First-principles data

Formula & Space group & Functional & Volume [Å³/atom] \\
\hline
Co3Pt2Cu7 & P2/m & PBEsol & 11.8 \\
AuCu$_{5}$ & Cmmm, #65 & EAM (force field) & 12.6 \\